First-principles data

When Hf2TaMo3 (P4mm, No. 99) is calculated with PBEsol+DMFT, the largest long-lived d-shell local moment in the paramagnetic state is 0.129 μB, the maximum instantaneous local moment of a d shell is 1.749 μB and the mass enhancement factor is 1.057.

We ran r²SCAN on LiMgGaO3 (Imm2, No. 44) (on the lattice of LiMgInO3) and found that its mean nearest-neighbour distance is 2.086 Å and its ⟨dNN⟩ (Ga site, 6-fold coordination) is 2.089 Å.

We ran HSE06 on InAlPSb (P2221) and found that its CBM effective mass is 0.13 m_e.

We ran DD-RSH-CAM on Cs2BaCd2O4 (C2/m, No. 12) and found that its computed energy gap is 4.15 eV.